Calculated properties

- gas-phase reaction HfCpCl3 + SiH(OSiH3)3 → Hf(Si(OSiH3)3)CpCl2 + HCl, second reactant: a molecular model of a hydride; surface modeled: silica: transition-state theory with Eckart tunneling on PBE0-D3(BJ)//ωB97X-D3(BJ) (remark: not checked against measurements; another of the model's groups binds in the highest saddle, which may lie too low) log10 k$_{HPL}$ at 100 °C (k in cm³/molecule/s) -43.6, log10 k$_{HPL}$ at 200 °C (k in cm³/molecule/s) -37.9, log10 k$_{HPL}$ at 300 °C (k in cm³/molecule/s) -34.2, log10 k$_{HPL}$ at 400 °C (k in cm³/molecule/s) -31.6
- amorphous Si3N4 with 4.3 NH2 and 4.3 NH per nm², reaction Ru(tmm)(CO)3 → Ru(tmm)(CO)2* + CO (Ru(tmm)(CO)3 = tricarbonyl(trimethylenemethane)ruthenium) at a full inhibitor layer of benzotriazole (bound by benzotriazole + NH2* → C6H4N3* + NH3; 3.4 per nm²), less one molecule per cell,, 1.16 nm² cell, gas at 10 Pa: transition-state theory on optB88-vdW//r²SCAN+rVV10 (remark: not checked against measurements; an unconfirmed saddle; its edge-sharing tetrahedra may be unusually reactive; one patch of a glass that a learned potential made; the slab has a lower form; with estimated vibrations) activation energy for reaction out of the adsorbed state from the Arrhenius equation at 250 °C 1.72 eV, common logarithm of the forward reaction rate coefficient (per second, from the adsorbed state) at 250 °C -3.1, log10 of the reverse rate constant in s⁻¹ at 250 °C 6.9, log10 of the reactive sticking coefficient at 250 °C -12.7